Simulation summary

formula	space group	case	functional	remark	result
RbKSb2S4	C2, #5	under biaxial strain of +1.6% in the (001) plane	DFT-HSE06	-	distance from rubidium to the furthest atom in its first coordination sphere 3.416 angstrom; out-of-plane strain ε⊥ for the (001) orientation -0.602 %
TiCu2Si	P4/mmm, #123	-	SevenNet-l3i5 (machine-learned potential)	without LO-TO splitting	highest-frequency Γ mode without LO–TO splitting 325 cm⁻¹
MgZnSeS	P1, #1	-	DFT (LDA)	-	atomic volume 21.6 Å³ per atom
PdAuNiSn2	P3m1, #156	-	HISS	-	atomic volume 18.0 Å³ per atom
Ta2Ti2C3	R3m	-	PET-MAD-S 1.6 (machine-learned potential)	-	lowest zone-center optical phonon frequency (negative if imaginary) 95.24 cm⁻¹
BaCa2S3	P-3m1	on the lattice of BaSr2S3	DFT-HSE06	-	theoretical minimum direct band gap 3.846 eV
ZnRh2In	Fm-3m	-	HISS	-	lowest zone-center optical phonon frequency (negative if imaginary) 184.0 cm⁻¹
rutile GeO2	P42/mnm	-0.8% uniaxial strain along [001]	DFT-r2SCAN	-	average strain perpendicular to the loading direction 0.269 %